Within r²SCAN+rVV10, MgZrTe3 [P21/m, monoclinic] is found to have a magnetic moment of 0.00 μB/atom.
TaReOsAl [F-43m] was studied in DFT (r2SCAN), where its magnetic moment equals 0.00 μB/atom.